Computed values

formula	case	theory	remark	net Bader charge of the reacting W atom at the TS [e]	net Bader charge of the reacting Mo atom at the TS [e]	net Bader charge of the reacting N atom at the TS [e]
bare tungsten(110)	reaction Mo(NMe2)4 → Mo(NMe2)3* + NMe2* (Mo(NMe2)4 = tetrakis(dimethylamido)molybdenum) at a full inhibitor layer of (dimethylamino)trimethylsilane (bound by SiMe3(NMe2) → SiC5H14N* + ½ H2; 2.0 per nm²), A = 1.48 nm² per cell	r2SCAN+rVV10	the inhibitors move aside, over an unknown barrier	-0.05	1.67	-1.16